VMnCo₂ (Fm-3m), (110) facet
functional: r2SCAN
surface energy: 2.54 J/m2